First-principles data

Zr3GeO8 (Cmmm)
functional: PBEsol
hole mass (harmonic mean over directions): 1.948 m_e
shear modulus (Hill average): 100.8 GPa
Young's modulus (Hill average): 261.1 GPa
Poisson's ratio (Hill average): 0.295
longitudinal speed of sound in a polycrystal: 7.919 km/s

PbZnSe2 (R-3m), -2.4% isotropic strain within the (0001) plane
functional: revPBE+D3(BJ)
remark: doubtful: the pseudopotential, basis or grid may have caused an error
lowest optical phonon at the zone centre (negative if imaginary): -87.38 cm⁻¹

ordered Al0.25Ga0.75P (P-43m)
functional: HSE06@PBE
calculated smallest direct gap: 2.299 eV

Ta2O5 (tantalum pentoxide) (I4/mmm)
functional: PBEsol
energy of formation: -2.69 eV/atom
measured: Ta2O5 (β): formation enthalpy -489 kcal/mol (powder, 298.15 K, combustion bomb calorimetry)

Cr2OSBr2 (Pmm2)
functional: rev-vdW-DF2
largest spin moment on one atom: 2.959 μB

Rb2Sn2H5Br (P4/mmm), at 4 gigapascals
functional: optB86b-vdW
remark: doubtful
density of states within about 0.2 eV of the Fermi level: 0.068 states/eV per atom

ordered In0.5Ga0.5P0.5Sb0.5 (Ima2)
functional: PBEsol+D3
calculated band gap: 0.00 eV

MoFeB (Fmmm), +1% isotropic strain within the (001) plane
functional: PBE
longest distance from Fe to its first shell of neighbours: 2.948 Å
strain normal to the (001) plane: -0.708 %

Hg2SnSe4 (I-4), -3% biaxial strain in the (001) plane, other dimensions held
functional: MACE-MPA-0+D3(BJ) (machine-learned potential)
energy relative to the unstrained cell: 13.71 meV/atom
mean in-plane stress, positive in tension: -2.823 GPa

CrO3 (Ama2), +1% uniaxial strain along [100]
functional: LDA
remark: doubtful
mean electron mass: 7.30 m_e

ordered Cu3Al0.5Ga0.5 (Pmm2), at 5 gigapascals
functional: LDA
density of states within about 0.2 eV of the Fermi level: 0.306 states/eV per atom

GeSe (germanium selenide), nanosheet
functional: PBE
remark: doubtful
mean electron mass: 0.20 m_e